First-principles data

HSE12 predicts that LaYGaAl (space group F-43m) has a D(E) averaged from about 0.2 eV below to about 0.2 eV above E_F of 0.293 states/eV per atom and an average v_F of 6.692 10⁵ m/s.
r2SCAN predicts that TiAgAl2 (space group P4mm) has a D(E) averaged from about 0.2 eV below to about 0.2 eV above E_F of 0.487 states/eV per atom, an average v_F of 4.187 10⁵ m/s, a VRH shear modulus G of 38.52 GPa, a Young's modulus E in the Hill approximation of 103.4 GPa, an elastic modulus C11 of 164.2 GPa and an elastic modulus C12 of 73.45 GPa.
PBEsol gives the Ca-Al-Y-Zn compound CaAlYZn (space group P4mm) a D(E) averaged from about 0.2 eV below to about 0.2 eV above E_F of 0.592 states/eV per atom, an average v_F of 3.711 10⁵ m/s, a VRH shear modulus G of 31.61 GPa, a Young's modulus E in the Hill approximation of 78.34 GPa, an elastic modulus C11 of 72.72 GPa and an elastic modulus C12 of 34.41 GPa.
Measurements on SrRuO3 (perovskite, Pnma) find an ordered moment of 1.4 μB (for Ru, neutron diffraction). mBEEF gives tetragonal monostrontium ruthenate (space group I4/mcm) a D(E) averaged from about 0.2 eV below to about 0.2 eV above E_F of 0.246 states/eV per atom, a spin polarization P close to the Fermi level of -96.42 % and a largest local magnetic moment (spin contribution) of 1.405 μ_B.